Computed values

boron arsenide [F-43m], under [211] uniaxial tensile stress / r2SCAN / separation of the boron–arsenic neighbours most extended by the load at 20% applied tensile strain: 2.590 Å